Calculated properties

crystal	symmetry	case	method	remark	highest phonon wavenumber at q = 0 (without LO–TO splitting) [cm⁻¹]
orthorhombic Nb₂PtAl₃	#65	+1% (001) biaxial strain	DFT-HSE06	without LO-TO splitting	344
tetragonal HfV₂Al₄	#139	-	DFT-PBEsol	without LO-TO splitting	415